Computed values

* Li2Pd3O4 (Immm): MACE-MPA-0 (machine-learned potential) average volume per atom 11.5 Å3/atom
* tetragonal Y3Zn (P4/mmm, no. 123): optB86b-vdW average volume per atom 26.8 Å3/atom
* La5Te (P4/mmm), on the lattice of Y5Te: r2SCAN average nearest-neighbour interatomic distance 3.392 Å, first-shell ⟨d⟩ at the La site 3.615 Å
* monoclinic TiRhCu (C2/c, no. 15), biaxially strained by +4.5% in the (010) plane, cell otherwise fixed: HSE06 computed E_gap 0.00 eV
* rhombohedral Cd4ZnS4Se (R3m, no. 160): MACE-MPA-0 (machine-learned potential) (remark: without LO-TO splitting) ω_max(Γ) 287 cm-1
* tetragonal GaNbO4 (I41md, no. 109): HSE06 computed direct band gap 3.447 eV
* tetragonal BaMnAs (P4/nmm, no. 129): rVV10 DOS within ~0.2 eV of E_F 0.689 states/eV per atom, spin polarisation in the vicinity of the Fermi level -38.20 %, largest atomic spin magnetic moment 2.012 μ_B
* orthorhombic SiGe (Imm2, no. 44), -0.8% isotropic strain within the (001) plane: PBEsol on HSE06 bands + spin-orbit coupling (remark: doubtful) direction-averaged μ_e at 300 K 5177 cm2/V·s, electron mobility μ_n (avg. in strained plane, T = 300 K) 4515 cm2/V·s, electron mobility perpendicular to the strained plane at 300 K 6501 cm2/V·s, Tr(μ_h)/3 at T = 300 K 1551 cm2/V·s, in-plane averaged hole mobility μ_h (strained plane, T = 300 K) 1510 cm2/V·s, p-type carrier mobility at 300 K, perpendicular to the plane of applied strain 1632 cm2/V·s
* tetragonal Na2YGaS4 (I-4, no. 82): PBEsol (remark: doubtful: it relaxed to a cell whose proportions differ from the given one's by over 8%) lowest zone-center optical phonon frequency (negative if imaginary) 86.66 cm-1, direction-averaged optical dielectric constant 4.419, static refractive index n(0) averaged over directions 2.102, signed birefringence (n_ε − n_ω) -0.032
* MgHfO3 (R3c): r2SCAN ρ 7.333 g/cm³, average nearest-neighbour interatomic distance 2.034 Å, a-axis length 5.262 Å, unit-cell edge length c 14.21 Å, average of the 3 shortest interatomic distances from the Hf site 2.030 Å
* Sn3Te2Se (P-3m1): PET-OMat-S (machine-learned potential) formation enthalpy -0.34 eV per atom
* tetragonal Mg5PdIn (P4/mmm, no. 123): PET-OMat-S (machine-learned potential) bulk modulus B 49 GPa